With HSE06, we obtain for Zr$_2$HfO$_6$ (space group P-3m1) (pressure: 10 GPa) a calculated E$_{gap}$ of 5.15 eV. With PBE+D3, we obtain for K2SrSnBr6 (space group P4/m) (at 4 GPa) a calculated E$_{gap}$ of 1.65 eV. With HSE06+D3(BJ), we obtain for InGa$_3$Se$_4$ (space group P3m1) (-2% isotropic strain within the (0001) plane) a calculated E$_{gap}$ of 1.76 eV. In the lab, unstrained SiC (hexagonal, P63mc) shows a band gap of 3.26 eV. With GGA-PBE, we obtain for 27R-SiC (space group R3m) (-2.4% uniaxial strain along [1-100]) a calculated E$_{gap}$ of 1.67 eV. With r²SCAN, we obtain for Sc$_2$GaN$_3$ (space group P-3m1) a calculated E$_{gap}$ of 1.18 eV. With LDA, we obtain for Hf$_2$ZrSe$_6$ (space group P-3m1) (+1.6% isotropic strain within the (0001) plane) (remark: doubtful: the gap is so narrow that the bands may be crossed or inverted) a calculated E$_{gap}$ of 0.11 eV. Calculations on Li₂H₆SeSO₁₀ (space group P1, no. 1) ((010) plane strained biaxially by +0.8%) with LDA yield a calculated E$_{gap}$ of 3.95 eV. In the lab, HfO2 (phase not stated) shows a band gap of 6.0 eV. With GGA-PBEsol, we obtain for cubic HfO2 (space group Fm-3m) (remark: doubtful) a calculated E$_{gap}$ of 3.78 eV. Calculations on NaZn$_2$Ta$_3$O$_{10}$ (space group P4/mmm) with BLYP yield a calculated E$_{gap}$ of 0.16 eV. With GGA-PBE, we obtain for Mn2GaAl (space group Pmmm) (no spin) a calculated E$_{gap}$ of 0.00 eV. With LDA, we obtain for Si2CGe (space group P-6m2) (at 1 GPa) (remark: doubtful: it relaxed to a cell whose proportions differ from the given one's by over 8%) a calculated E$_{gap}$ of 0.00 eV. Calculations on Cd$_4$Se$_3$Te (space group P4/mmm) with HSE06 yield a calculated E$_{gap}$ of 0.00 eV. With revPBE, we obtain for a sheet of MoO3 (-1.6% biaxial strain in its plane) a calculated E$_{gap}$ of 1.66 eV. Calculations on Ru$_5$Pt (space group Pmmn) (+0.75% isotropic strain within the (001) plane) with r²SCAN yield a calculated E$_{gap}$ of 0.00 eV. Calculations on a two-dimensional structure of InGaSSe (in-plane ε$_{xx}$ = ε$_{yy}$ = +1%) with HSE06@PBE yield a calculated E$_{gap}$ of 2.16 eV. With HSE06@PBE, we obtain for a two-dimensional structure of Bi$_2$Se$_2$Te (in-plane ε$_{xx}$ = ε$_{yy}$ = -1.5%) a calculated E$_{gap}$ of 1.71 eV. Calculations on Pb3ZrTi2O9 (space group Pmm2) (+2% biaxial strain in the (001) plane) with PBEsol0 yield a calculated E$_{gap}$ of 4.08 eV. With r²SCAN, we obtain for Ti$_8$Al$_4$CN$_3$ (space group P-3m1) (+2% isotropic strain within the (0001) plane) a calculated E$_{gap}$ of 0.00 eV. Calculations on CuAlCr$_4$S$_8$ (space group F-43m) (pressure: 12 GPa) with HSE06 yield a calculated E$_{gap}$ of 1.19 eV. Calculations on InVO4 (space group I41/amd) with PBE0 yield a calculated E$_{gap}$ of 4.93 eV. Calculations on GaBP$_2$ (space group P3m1) (-1.6% isotropic strain within the (0001) plane) with GGA-PBEsol (remark: doubtful: the gap is so narrow that the bands may be crossed or inverted) yield a calculated E$_{gap}$ of 0.04 eV. With WC, we obtain for BaCaTi$_2$O$_6$ (space group I-42m) a calculated E$_{gap}$ of 1.99 eV. Calculations on HfTiS$_4$ (space group P-4m2) (pressure: 16 GPa) with HSE06 yield a calculated E$_{gap}$ of 0.85 eV. Calculations on Ti$_2$GeSi$_3$ (space group C2) (-1.5% isotropic strain within the (001) plane) with vdW-DF-cx yield a calculated E$_{gap}$ of 0.00 eV.